Calculated properties

At the r2SCAN+rVV10 level, trigonal KNp₂I₆ in #162 shows a net magnetic moment of 1.00 μB/atom.